Computed values

CuZn2P2O8 in P-1, (001) surface, 6.1 Å film
functional: HSE06
mean nearest-neighbour (NN) spacing: 1.623 Å
film thickness t from the outermost nuclear positions: 4.540 Å
closest atom–atom distance: 1.516 Å

RbPbTlBr₆ in P312, no. 149, (11-20) surface plane, 7.5 Å film
functional: r²SCAN
mean nearest-neighbour (NN) spacing: 2.767 Å
film thickness t from the outermost nuclear positions: 6.820 Å
closest atom–atom distance: 2.566 Å

Li2ZrO3 in Cmmm, (010) surface, 19.0 Å film
functional: HSE06
mean nearest-neighbour (NN) spacing: 1.996 Å
film thickness t from the outermost nuclear positions: 16.98 Å
closest atom–atom distance: 1.904 Å

Ti₆Ga₂As in P-62m, no. 189, (10-10) surface plane, 18.1 Å film
functional: r²SCAN
mean nearest-neighbour (NN) spacing: 2.618 Å
film thickness t from the outermost nuclear positions: 16.55 Å
closest atom–atom distance: 2.529 Å

CoTeI in C2/m, no. 12, two-dimensional structure, 3 layers
functional: r2SCAN+rVV10
mean nearest-neighbour (NN) spacing: 2.554 Å
height difference Δz between the highest and lowest atoms: 15.65 Å
average layer spacing d_avg: 6.313 Å

Zr₄ZnIn in C2/m, no. 12, (110) surface plane, 14.5 Å film
functional: r²SCAN
mean nearest-neighbour (NN) spacing: 2.894 Å
film thickness t from the outermost nuclear positions: 12.28 Å
closest atom–atom distance: 2.820 Å

HfPt3S8 in C2/m, sheet, 1 layer
functional: HSE06+D3
mean nearest-neighbour (NN) spacing: 2.393 Å
height difference Δz between the highest and lowest atoms: 2.741 Å
length of lattice vector a: 6.993 Å

magnesium sulfate (MgSO₄) in I-4, no. 82, (100) surface plane, 5.2 Å film
functional: HSE06
mean nearest-neighbour (NN) spacing: 1.549 Å
film thickness t from the outermost nuclear positions: 3.033 Å
closest atom–atom distance: 1.455 Å

SrGe2 in R-3m, (11-20) surface, 8.2 Å film
functional: r²SCAN
mean nearest-neighbour (NN) spacing: 2.672 Å
film thickness t from the outermost nuclear positions: 6.639 Å
closest atom–atom distance: 2.415 Å

B₄P₂AsSb in Cm, no. 8, (010) surface plane, 5.0 Å film
functional: HSE06
mean nearest-neighbour (NN) spacing: 1.932 Å
film thickness t from the outermost nuclear positions: 4.022 Å
closest atom–atom distance: 1.711 Å

TaIr in Pmma, (001) surface, 9.6 Å film
functional: r²SCAN
mean nearest-neighbour (NN) spacing: 2.707 Å
film thickness t from the outermost nuclear positions: 7.551 Å
closest atom–atom distance: 2.681 Å

NbRh in Pmma, (100) surface, 13.6 Å film
functional: r²SCAN
mean nearest-neighbour (NN) spacing: 2.657 Å
film thickness t from the outermost nuclear positions: 11.61 Å
closest atom–atom distance: 2.630 Å

Fe₄Pt in I4/m, no. 87, (110) surface plane, 9.2 Å film
functional: r²SCAN
mean nearest-neighbour (NN) spacing: 2.465 Å
film thickness t from the outermost nuclear positions: 8.377 Å
closest atom–atom distance: 2.407 Å

Zr5Mo in P4/mmm, (101) surface, 12.7 Å film
functional: r²SCAN
mean nearest-neighbour (NN) spacing: 2.846 Å
film thickness t from the outermost nuclear positions: 12.09 Å
closest atom–atom distance: 2.620 Å

Ti₂Ni₂CuAl₅ in P4/mbm, no. 127, (100) surface plane, 13.0 Å film
functional: r²SCAN
mean nearest-neighbour (NN) spacing: 2.448 Å
film thickness t from the outermost nuclear positions: 12.21 Å
closest atom–atom distance: 2.306 Å

InGaSe₂ in C2/m, no. 12, two-dimensional structure, 2 layers
functional: HSE06+D3
mean nearest-neighbour (NN) spacing: 2.511 Å
height difference Δz between the highest and lowest atoms: 13.68 Å
average layer spacing d_avg: 8.432 Å